DFT results

PBE+D2 predicts that hexagonal ILiO3 (+2% biaxial strain in the (0001) plane) has a calculated minimum vertical band gap of 3.888 eV.
DFT-PBE gives orthorhombic FeNiPdPt (space group Pmmm, No. 47) (+2% uniaxial strain along [001]) a net spin moment of 1.18 μB per atom.